Computed values

| Formula | Space group | Case | Theory | Remark | Result |
|---|---|---|---|---|---|
| H/Si(110) | - | neutral As atom on Si's site, 1.25 nm² cell | r2SCAN+rVV10 | - | ⟨d(As–host)⟩ for the bonds of As in the top atomic layer 2.41 Å; average As–host bond length for As in the second atomic layer 2.42 Å; mean distance from As in the third atomic layer to its bonded host neighbours 2.43 Å; mean length of the As atom's bonds to the host (in the fourth atomic layer) 2.43 Å; mean As-host bond distance (As in the 6th atomic layer) 2.43 Å; mean length of the As atom's bonds to the host (in the top atomic layer, without that site's H) 2.39 Å |
| zinc-blende BP | F-43m | Sn on P's site | DFT-HSE06 | this charge state isn't settled | nearest-neighbour distance d_NN of Sn (neighbour: B), charge +1 2.12 Å; Δr(Sn) from the lattice site, q = +1 0.06 Å |
| amorphous SiO2 of low density | - | reaction Si-O + HF → Si-F + H-O of one molecule with one Si-O bond, at one 1.61 Å bond picked as typical, with the attacked Si bonded to 4 O, and the leaving O to 2 Si at an angle of 146° to the bond | r2SCAN on r2SCAN+rVV10 geometries | not checked against measurements; the glass is a bond-switching model | energy of the unreacted molecule adjacent to the bond vs. the isolated molecule and guest-free glass -0.27 eV |
| HfN | Fm-3m | Ta in solid solution, rich limits set by the pure elements or spontaneous vacancies, ignoring other compounds | PBEsol on r2SCAN geometries | not checked against measurements | equilibrium E_a for interstitial diffusion from the ground-state site, Hf-rich 12.07 eV; equilibrium E_a for interstitial diffusion from the ground-state site, N-rich 13.96 eV |
| clean m-HfO2(-111) | - | surface Hf atom (bonded to 6 O, and to Cl of the adsorbate; 0.9 Å below the adsorbate-free surface's top heavy atom; one of 2 alike) beside intact adsorbed SiCl4, coverage 0.76 per nm² | HSE06 ΔSCF on r2SCAN+rVV10 geometries | its lab check passed, but had no case like this; its calibration, in a metal, may not carry over; at best metastable, as a reacted form is lower; less sure for a transition metal in a compound | Hf 4f7/2 core-electron binding energy (CEBE) from the adsorbate-free substrate's vacuum level on a scale anchored to one measured line 21.71 eV |
| gaseous IrO(OH) | - | name: hydroxooxoiridium | ωB97M-V without VV10//ωB97X-D3(BJ) | - | μ 3.47 D |
| Mo(CH3NCH2)(N(CH3)2)/Mo(110) | - | - | r2SCAN+rVV10//rev-vdW-DF2 | the same calculation in rev-vdW-DF2 missed its lab check | formation energy ΔE_f with respect to solid molybdenum and gaseous CH4, NH3 and H2 2.00 eV |
| Ir(111) surface with a 1/4 ML (2×2) oxygen overlayer in fcc hollow sites | - | reacted PH3 (split into HP (on Ir and O), OH (with O from the slab, with no bond to the surface) and H (on Ir)), coverage 0.98 per nm² | r2SCAN on r2SCAN+rVV10 geometries | other products may be lower | electron work function (EWF) with adsorbate 5.42 eV |
| Si/Ru(10-15) adlayer system with atomic Si | - | 1.35 nm² cell | RPBE//rev-vdW-DF2 | - | average formation energy per adsorbed species at 0.7 per square nanometre, relative to SiH4 and H2 in the gas phase -1.95 eV; average formation energy per adsorbed species at 3.0 per square nanometre, relative to SiH4 and H2 in the gas phase -1.77 eV; average formation energy per adsorbed species at 5.9 per square nanometre, relative to SiH4 and H2 in the gas phase -1.68 eV; average formation energy per adsorbed species at 7.4 per square nanometre, relative to SiH4 and H2 in the gas phase -1.56 eV; average formation energy per adsorbed species at 8.9 per square nanometre, relative to SiH4 and H2 in the gas phase -1.41 eV; average formation energy per adsorbed species at 11.8 per square nanometre, relative to SiH4 and H2 in the gas phase -1.19 eV |
| isolated Cl⁰–Zn⁰ atom pair | - | lowest electronic state found, relative to the separate atoms | scalar-relativistic PBE0 | not checked against measurements | interatomic potential energy U(r) at r = 0.2 Å 9609.7 eV; interatomic potential energy U(r) at r = 0.25 Å 5976.6 eV; interatomic potential energy U(r) at r = 0.3 Å 3854.0 eV; interatomic potential energy U(r) at r = 0.35 Å 2589.8 eV; interatomic potential energy U(r) at r = 0.4 Å 1816.6 eV; interatomic potential energy U(r) at r = 0.45 Å 1324.6 eV |
| polar dissociation of an isolated TaClBr2 molecule to TaClBr⁺ and Br⁻ by electron impact | - | - | B2GP-PLYP-D3(BJ)//ωB97X-D3(BJ) | not checked against measurements; a ground state's spin is unsure | minimum energy thermochemically required for the reaction at 0 K 8.50 eV |
| bare TiN(100) | - | reaction [C2H3O2]* + Hf(NMe2)4 → NMe2* + [C2H3O2]Hf(NMe2)3* (Hf(NMe2)4 = tetrakis(dimethylamido)hafnium) at a full inhibitor layer of acetic acid (bound by AcOH → C2H3O2* + ½ H2; 5.6 per nm²), less one molecule per cell,, 1.78 nm² cell, gas at 10 Pa | transition-state theory on rev-vdW-DF2//r2SCAN+rVV10 | not checked against measurements; with estimated vibrations | base-10 logarithm of the reverse rate coefficient in s⁻¹ at 250 °C 10.1 |